Calculated properties

We ran transition-state theory on ωB97M-V//r²SCAN+rVV10 on the reaction [C4H7O2]* + Hf(NMe2)4 → NMe2* + [C4H7O2]Hf(NMe2)3 (Hf(NMe2)4 = tetrakis(dimethylamido)hafnium) at a full inhibitor layer of butanoic acid (bound by nPrCOOH + NH2* → C4H7O2* + NH3; 4.3 per nm²) on a-Si₃N₄ with 4.3 NH₂/nm² and 4.3 NH/nm² (1.16 nm² cell, gas at 10 Pa) (remark: not checked against measurements; from a constrained structure, not a true saddle; its edge-sharing tetrahedra may be unusually reactive; one patch of a glass that a learned potential made; the final products' energy is unknown; the slab has a lower form; with estimated vibrations) and found that its log10 of the net rate per site in s⁻¹ at 150 °C, for this reaction in the absence of competing ones is -52.3, its log10 of the net rate per site in s⁻¹ at 250 °C, for this reaction in the absence of competing ones is -43.6 and its log10 of the net rate per site in s⁻¹ at 350 °C, for this reaction in the absence of competing ones is -37.7.